Simulation summary

W at the Nb position in triclinic Nb2MoO8 (space group P1) (Wyckoff position 1a (0, 0, 0)) was studied in r²SCAN with HSE06 band edges (remark: further charges may be stable), where its no. of unpaired e⁻ (charge +1) equals 0.00 and its no. of unpaired e⁻ (charge 0) equals 1.

Within DFT-r2SCAN, the (331) face of cubic iron mononitride (FeN) (space group F-43m) (terminated by Fe over N, from the bulk band edges) is found to have an EA of 4.01 eV.

K at the Ba position in trigonal barium metatantalate (BaTa2O6) (space group P-31m) was studied in r²SCAN with HSE06 band edges, where its (0/-) thermodynamic transition level above the valence band edge equals 1.04 eV and its (0/-) thermodynamic transition level below the conduction band edge equals 4.89 eV.

A neutral Te vacancy in GeAs2Te4 (space group R-3m) (site 6c at 0 0 0.13, Te-rich) was studied in r²SCAN+rVV10, where its defect formation enthalpy ΔHf equals 1.18 eV.

A hole trapped by its own lattice distortion in wollastonite (monocalcium silicate) (space group P-1) was studied in DFT-r2SCAN, where its polaron self-trapping energy equals 1.13 eV, its level position above the VBM equals 2.54 eV, its distortion energy E_dist equals 1.41 eV and its activation energy for hopping equals 0.47 eV.

the rhombohedral CdAlSbSe(11-20) surface (space group R3m) (terminated by CdAlSbSe over CdAlSbSe, from the bulk band edges) was studied in r²SCAN+rVV10, where its ionization energy equals 5.22 eV.

the rhombohedral Sr4NiO6(11-20) surface (space group R-3c) (terminated by 2 Sr over 2 O, from the bulk band edges) was studied in r²SCAN+U, where its ionization energy equals 3.81 eV.

A single Cu ↔ Ti site swap in quadruple perovskite CCTO (charge: 0) was studied in DFT-r2SCAN, where its ΔE for site exchange of a nearby atom pair equals 1.24 eV.

Within DFT-r2SCAN, the tetragonal Ba2TbNbO6(110) surface (space group I4/m) (terminated by O over 2 Ba, from the bulk band edges) (remark: 4f levels left out) is found to have an EA of 0.57 eV.

A Mg-on-Zn antisite in tetragonal Mg6CdZnO8 (space group P4/mmm) (optimal growth conditions for forming the defect) was studied in r²SCAN with HSE06 band edges (remark: Its formation energy is below zero at every Fermi level, so either the crystal takes up this defect in bulk, or a competing phase that would limit it isn't listed), where its energy of defect formation with the Fermi level at the gap centre equals -0.29 eV.

An Al vacancy in chalcopyrite Ga0.5Al0.5P was studied in r²SCAN with HSE06 band edges (remark: further charges may be stable), where its FWHM at room temperature of the luminescence from hole capture by a centre of charge -2 equals 0.23 eV.

The (0001) face of akimotoite (magnesium metasilicate) (terminated by Mg over 3 O, from the bulk band edges) was studied in DFT-r2SCAN, where its ionization energy equals 5.24 eV.

Within DFT-r2SCAN, the monoclinic La6Ir3Au2(001) surface (space group C2/m) (terminated by 3 La over 3 Ir and, on the other side, terminated by 2 Au over 3 La) is found to have an average surface energy of 0.63 J/m2 and a mean surface stress (fxx + fyy)/2 (tension positive) of 0.0 N/m.

Within r²SCAN with HSE06 band edges, an Al vacancy in cubic TiFeIrAl (space group F-43m) is found to have a (0/-) thermodynamic transition level above the valence band edge of 0.00 eV, a (0/-) thermodynamic transition level below the conduction band edge of 1.62 eV, a (-/2-) thermodynamic transition level above the valence band edge of 0.01 eV, a (-/2-) thermodynamic transition level below the conduction band edge of 1.61 eV, a (2-/3-) thermodynamic transition level above the valence band edge of 0.03 eV and a (2-/3-) thermodynamic transition level below the conduction band edge of 1.59 eV.

Dilute-limit Cu incorporation in orthorhombic YNiGa2 (space group Cmcm) was studied in DFT-r2SCAN (remark: it replaces Ni; with a chemical potential of -0.46 eV for the replaced atom), where its solution energy referenced to the solute's elemental chemical potential equals 0.03 eV.

the monoclinic Co3In2O8(31-1) surface (space group C2/m) (terminated by 2 O over Co) was studied in DFT-r2SCAN, where its WF equals 5.90 eV.

Mg on Al's site in Bi2Al4O9 (space group Pbam) (site 4e at 0 0 0.26) was studied in r²SCAN with HSE06 band edges (remark: further charges may be stable), where its ZPL of the conduction-band-to-defect transition (initial charge state 0) equals 2.94 eV, its lattice relaxation energy for electron capture by the 0 charge state equals 1.13 eV, its mean phonon energy ħω for electron capture at q = 0 equals 67 meV, its lower-bound estimate of the Huang–Rhys parameter S for electron trapping in charge state 0 equals 16.7, its classical barrier height Eb for radiationless electron capture at defect charge 0 equals 0.73 eV and its emission peak energy for radiative electron capture in charge state 0 equals 1.81 eV.

Within DFT-r2SCAN, the monoclinic Ca2Bi2O2S3(10-1) surface (space group C2/m) (terminated by Ca over O, from the bulk band edges) is found to have an ionization energy of 4.43 eV.

Within r²SCAN+rVV10 with HSE06 band edges, I vacancy in Na2B12I12 (space group P-1) (site 2i at 0.33 0.49 0.24) is found to have a ZPL of the conduction-band-to-defect transition (initial charge state +1) of 2.36 eV, a lattice relaxation energy for electron capture by the +1 charge state of 0.39 eV, a mean phonon energy ħω for electron capture at q = +1 of 70 meV, a classical barrier height Eb for radiationless electron capture at defect charge +1 of 2.48 eV, an emission peak energy for radiative electron capture in charge state +1 of 1.97 eV and a 300 K emission peak width (FWHM) for capture of a CBM electron by the +1 charge state of 0.42 eV.

the tetragonal Pd5ZnP(001) surface (space group P4/mmm) (terminated by 2 Pd over P) was studied in DFT-r2SCAN, where its WF equals 5.03 eV.

Within DFT-r2SCAN, the monoclinic NaPr2OsO6(010) surface (space group P21/c) (terminated by O over O and Pr) is found to have a displacement of surface oxygen atoms away from the middle of the slab of -0.26 Å.

Within r²SCAN+rVV10, the triclinic C4H7N8NaO3(001) surface (space group P-1) (terminated by O over NaH, from the bulk band edges) is found to have an EA of 3.08 eV.

the hexagonal Ba3YIr2O9(0001) surface (space group P63/mmc) (terminated by BaO3 over Ir) was studied in DFT-r2SCAN, where its WF equals 4.21 eV.

Within r²SCAN with HSE06 band edges, the O self-interstitial in low-temperature La2WO6 (optimal growth conditions for forming the defect) (remark: further charges may be stable) is found to have a formation energy at the VBM for charge state +2 of -0.69 eV, a formation energy at the VBM for charge state +1 of 0.66 eV, a formation energy at the VBM for charge state 0 of 1.84 eV and a formation energy at the VBM for charge state -2 of 6.60 eV.

the rock salt tantalum mononitride(331) surface (terminated by N over Ta) was studied in DFT-r2SCAN, where its WF equals 4.32 eV. Experimentally, TaN (phase not stated) has a work function of 4.3 eV (film, approximate, gate metal).

Within r²SCAN+rVV10, monoclinic PtV2S6 (space group C2/m) is found to have a cell volume per atom of 18.0 A^3/atom.

The complex formed by La at the Al position and Ca at the Al position in corundum (aluminium oxide) was studied in DFT-HSE06, where its binding energy Eb ((Ca_Al-La_Al)²⁺ formed from Ca_Al⁺ + La_Al⁺, positive = bound) equals 0.42 eV, its binding energy Eb ((Ca_Al-La_Al)⁰ formed from Ca_Al⁰ + La_Al⁰, positive = bound) equals 0.73 eV and its binding energy Eb ((Ca_Al-La_Al)⁻ formed from Ca_Al⁻ + La_Al⁰, positive = bound) equals 0.19 eV.

Al on Ge's site next to Bi on Ge's site in diamond-cubic Ge (space group Fd-3m) was studied in DFT-HSE06, where its binding energy Eb ((Al_Ge-Bi_Ge)⁰ formed from Al_Ge⁻ + Bi_Ge⁺, positive = bound) equals 0.41 eV.

Se at the Sb position in cubic Ca2AuSb (space group Fm-3m) was studied in DFT-HSE06, where its (+/0) thermodynamic transition level above the valence band edge equals 0.36 eV and its (+/0) thermodynamic transition level below the conduction band edge equals 0.00 eV.

Within r²SCAN with HSE06 band edges, N at the O position in trigonal AlGeO3 (space group P-31m) is found to have a 300 K emission peak width (FWHM) for capture of a CBM electron by the 0 charge state of 0.68 eV.

Within DFT-r2SCAN, the orthorhombic MgAu2(001) surface (space group Cmcm) (terminated by MgAu2 over MgAu2) is found to have a surface formation energy of 1.10 J/m2.

An O vacancy in monoclinic bismuth(III) selenite (Bi2(SeO3)3) (space group P21/c) (Wyckoff site 4e at 0.06, 0.05, 0.43, growth conditions giving the lowest defect formation energy) was studied in r²SCAN with HSE06 band edges (remark: further charges may be stable), where its formation energy at the VBM for charge state +2 equals -2.45 eV, its formation energy at the VBM for charge state +1 equals -1.11 eV and its formation energy at the VBM for charge state 0 equals 1.07 eV.